Calculated properties

With r²SCAN, we obtain for the (010) face of orthorhombic Y-Sc-Au compound YScAu (Pnma) a surface energy of 1.38 J/m².

Calculations on the (001) face of orthorhombic Ba-Pt-Ag compound Ba2PtAg (Pmn2_1) with r²SCAN yield a surface energy of 0.44 J/m².

Calculations on the (110) face of tetragonal lanthanum magnesium germanide (La2MgGe2) (P4/mbm) with r²SCAN yield a surface energy of 1.13 J/m².

With r²SCAN+rVV10, we obtain for the (100) face of orthorhombic thorium diselenide (Pnma) a surface energy of 0.75 J/m².

With r²SCAN+rVV10, we obtain for the (0001) face of trigonal Hf2N2Po (P-3m1) (another cut) a surface energy of 1.21 J/m².

With optB86b-vdW, we obtain for the (10-1) surface of Cu2GeI4 (P2/m) a surface energy of 0.22 J/m².

With r²SCAN+rVV10, we obtain for the (100) surface of CsBePS4 (I-4) a surface energy of 0.20 J/m².

With r²SCAN+rVV10, we obtain for the (110) face of cubic Pt-Ga compound Pt3Ga7 (Im-3m) a surface energy of 1.37 J/m².

With r²SCAN, we obtain for the (010) face of orthorhombic lithium zinc tantalum oxide (LiZnTa4O12) (Cmmm) a surface energy of 0.83 J/m².

Calculations on the (0001) face of trigonal tantalum indium carbide (Ta2In2C) (P-3m1) with r²SCAN yield a surface energy of 0.44 J/m².

Calculations on the (111) surface of half-Heusler MgPtSb (F-43m) with r²SCAN yield a surface energy of 0.90 J/m².

With r²SCAN+rVV10, we obtain for the (112) face of orthorhombic barium indium nitride (Ba3In2N2) (Cmcm) a surface energy of 0.55 J/m².

Calculations on the (112) face of tetragonal Ir-Pt-Sn compound IrPt5Sn2 (I4mm) with r²SCAN yield a surface energy of 1.34 J/m².

Calculations on the (0001) face of hexagonal sodium tungsten phosphide (NaW4P5) (P6_3/mmc) with GGA-PBE yield a surface energy of 0.65 J/m².

With r²SCAN+rVV10, we obtain for the (11-20) face of rhombohedral rubidium cobalt oxide (RbCoO2) (R-3m) (no spin) a surface energy of 0.91 J/m².

With r²SCAN, we obtain for the (001) face of tetragonal calcium rhodium silicide (CaRh2Si2) (I4/mmm) a surface energy of 1.30 J/m².

Calculations on the (100) face of tetragonal lanthanum thorium nitride (LaThN2) (I4_1/amd) with r²SCAN yield a surface energy of 0.89 J/m².

Calculations on the (001) face of tetragonal K-Rh-Pb compound KRhPb4 (P4/nbm) with GGA-PBE yield a surface energy of 0.21 J/m².

With GGA-PBE, we obtain for the (001) face of tetragonal Cs-Rh-Pt-Pb compound CsRhPtPb2 (I-4m2) (another cut) a surface energy of 0.35 J/m².

With r²SCAN, we obtain for the (11-20) face of hexagonal Pt-Sn compound Pt5Sn (P-62m) a surface energy of 1.36 J/m².

Calculations on the (01-13) surface of Y2CuO2Cl3 (P3m1) with r²SCAN+rVV10 (remark: perhaps lowered by a distortion) yield a surface energy of 0.47 J/m².

With r²SCAN+rVV10, we obtain for the (01-11) face of trigonal Ce2N2Te (P-3m1) a surface energy of 0.78 J/m².

With r²SCAN, we obtain for the (001) face of tetragonal lanthanum scandium silicide (LaScSi) (P4/nmm) a surface energy of 0.70 J/m².

With r²SCAN, we obtain for the (001) face of tetragonal Ba-Ir-Al compound BaIr2Al2 (P4/nmm) a surface energy of 0.18 J/m².

With r²SCAN+rVV10, we obtain for the (11-22) face of hexagonal Ba-Au-Bi compound BaAuBi (P-6m2) a surface energy of 0.61 J/m².

With r²SCAN+rVV10, we obtain for the (210) face of cubic yttrium nickel antimonide (YNiSb) (F-43m) (no spin) a surface energy of 1.63 J/m².

Calculations on the (100) face of orthorhombic Ba-Pt-Cd compound BaPtCd (Pnma) with GGA-PBE yield a surface energy of 0.58 J/m².

With r²SCAN, we obtain for the (311) face of cubic Sc-Zr-Os compound ScZrOs2 (Fm-3m) (another cut) a surface energy of 2.58 J/m².

With r²SCAN+rVV10, we obtain for the (101) face of orthorhombic barium platinum oxide (Ba3PtO) (Pnma) a surface energy of 0.59 J/m².

Calculations on the (110) face of cubic Zr-Cu compound ZrCu5 (F-43m) with r²SCAN+rVV10 yield a surface energy of 2.18 J/m².

With r²SCAN, we obtain for the (112) face of orthorhombic La-Mg-Sn compound LaMgSn (Pnma) a surface energy of 0.84 J/m².

With r²SCAN+rVV10, we obtain for the (211) face of cubic platinum thorium sulfide (Pt3ThS4) (Pm-3n) a surface energy of 1.01 J/m².